Calculations on Ni (nickel) with GGA-PBEsol yield a net magnetic moment of 0.62 μB/atom. In experiments on it, the saturation moment per atom is 0.62 μB (fcc).

Calculations on TiV4 (space group Fmmm, No. 69) (at the lattice parameters of TiNb4) with r²SCAN yield a net magnetic moment of 0.85 μB/atom.